Computed values

Q: What does HSE06 give for TlPO3 (space group P-421c, no. 114)?
A: The cell volume per atom is 17 Å³ per atom.

Task: estimate the r2SCAN result for a neutral Bi vacancy in SrBiO3 (space group P21/c) (Bi-rich).
Answer: defect formation enthalpy ΔHf 4.0 eV

Task: estimate the r2SCAN+D4 result for LiTa2S6(21-30) surface (space group P-31m, no. 162).
Answer: surface energy per unit area 0.1 J m⁻²

Task: estimate the r2SCAN+rVV10 result for Na2BeI4 (space group I-42m, no. 121).
Answer: volumetric mass density 3.17 g/cm3, signed distance to the hull of all other phases (positive above) 87 meV/atom and atomisation energy per atom 2.74 eV per atom

Task: estimate the r2SCAN result for SrPd5 (space group P6/mmm, no. 191).
Answer: magnetic moment per atom 0.0 μ_B/atom

Task: estimate the r2SCAN+rVV10 result for the (010) surface of TlReO4 (space group Pbcn).
Answer: ionization energy 7.2 eV

Task: estimate the r2SCAN result for MgBe10C4N2 (space group R-3m, no. 166).
Answer: volumetric mass density 2.66 g/cm3, signed distance to the hull of all other phases (positive above) 10 meV/atom and atomisation energy per atom 5.24 eV per atom

Task: estimate the r2SCAN+rVV10 result for Bi2Mo3O12 (space group P-4, no. 81).
Answer: calculated electronic band gap 2.9 eV
In experiments on Bi2Mo3O12 (P21/c), the band gap is 2.88 eV.

Q: What does r2SCAN give for HfMo7(100) surface (space group C2/m, no. 12)?
A: The surface energy per unit area is 3.0 J m⁻².

Task: estimate the r2SCAN+rVV10 result for Au3In (space group P63/mmc, no. 194).
Answer: volumetric mass density 16.17 g/cm3, atomisation energy per atom 3.66 eV per atom and Fermi-level density of states 0.325 per eV per atom

Q: What does r2SCAN give for Rh3Au2Al4 (space group I4/mmm, no. 139)?
A: The formation energy is -0.9 eV per atom.

Q: What does band alignment (HSE06, as a correction to r2SCAN) give for the (010) surface of La2MgHfO6 (space group P21/c) (against: GaAs) (remark: about 1.1 eV more on a face of like energy)?
A: The HSE06 CBO vs. GaAs is 3.12 eV.

Task: estimate the r2SCAN result for Sr3Mn2TiO9 (space group P-3m1, no. 164).
Answer: cell volume per atom 11 Å³ per atom

Q: What does r2SCAN+rVV10 give for the H_i defect in K2YBiTe4 (space group P2/m, no. 10)?
A: The binding energy of a single interstitial H atom is -1.57 eV, the excess volume of the cell with one added H atom over the pristine cell is 15.2 Å^3 and the H-induced change in net cell magnetic moment (one atom added) is 1 μ_B.

Q: What does r2SCAN+U give for Mg15V2O18 (space group C2)?
A: The formation energy is -3.0 eV per atom.

Task: estimate the r2SCAN result for LaI2Cl (space group I4/m, no. 87).
Answer: formation energy -2.1 eV per atom

Q: What does r2SCAN give for HoBeGe (space group P63/mmc)?
A: The volumetric mass density is 7.75 g/cm3, the signed distance to the hull of all other phases (positive above) is -75 meV/atom and the Fermi-level density of states is 0.38 per eV per atom.

Q: What does r2SCAN give for NbMnSb (space group P4/nmm, no. 129)?
A: The shear modulus G is 30 GPa and the modulus of elasticity is 81.4 GPa.

Q: What does r2SCAN give for BeAl2SnN4 (space group Pc, no. 7)?
A: The formation energy is -1.0 eV per atom.

Q: What does r2SCAN give for CsCa3O (space group Amm2, no. 38)?
A: The maximum local moment m_max is 0.06 μ_B, the magnetisation μ0M is 0.00 T and the modulus of the electron spin polarization P(EF) is 0.00 %.

Q: What does r2SCAN+rVV10 give for SrPbTe2 (space group I41/amd, no. 141) (gap: HSE06, wavelength: 589, thickness: 500)?
A: The calculated Kane parameter Ep for the transition across the lowest direct bandgap is 3.81 eV.

Q: What does HSE06 give for MnAl2O5 (space group Cmcm, no. 63)?
A: The calculated minimum direct band gap is 2.71 eV.

Q: What does r2SCAN give for KHfO(AsO4) (space group Pna21, no. 33)?
A: The shear modulus G is 43 GPa and the modulus of elasticity is 105 GPa.

Task: estimate the r2SCAN+U result for CrAsO3 (space group Pnma, no. 62).
Answer: maximum local moment m_max 2.50 μ_B, magnetisation μ0M 0.00 T and energy gain of the FM state over the most stable alternative spin configuration -2 meV per magnetic atom

Task: estimate the r2SCAN+rVV10, against HSE06's band edges result for the H_i defect in GeSiSb2As2 (space group Pbam, no. 55).
Answer: donor transition level below the conduction band minimum 0.36 eV, EA − EV 0.59 eV, depth ΔE of the deepest defect level from the closer of Ec and Ev 0.36 eV and formation energy of interstitial H⁺ with the Fermi level at the valence band maximum 1.08 eV

Q: What does r2SCAN give for WReBe3Si (space group P63mc, no. 186)?
A: The magnetic moment per atom is 0.0 μ_B/atom.

Task: estimate the the study of a molecule's splitting in DFT (r2SCAN, on a path from the gas that only a learned potential relaxed) result for Sc4TeS2(130) surface (space group Cmcm, no. 63) (remark: on (130)).
Answer: r2SCAN activation energy for H2 dissociation from the gas phase 0 eV

Q: What does r2SCAN give for CsGa4O(OH)3F8(111) surface (space group Cm, no. 8)?
A: The surface energy per unit area is 0.5 J m⁻².

Task: estimate the r2SCAN+U result for Mg8CdMo15O32 (space group Cm, no. 8).
Answer: shear modulus G 45 GPa and modulus of elasticity 123 GPa

Task: estimate the r2SCAN result for Zr5Ir3Au7 (space group Cmcm, no. 63).
Answer: formation energy -0.7 eV per atom

Task: estimate the HSE06, of the electrons alone, at long wavelengths result for Lu2Hf2O7 (space group Ama2, no. 40).
Answer: birefringence δ 0.042 and refr. index 1.999

Q: What does r2SCAN give for AuI (space group P3221, no. 154)?
A: The shear modulus G is 3 GPa and the modulus of elasticity is 8 GPa.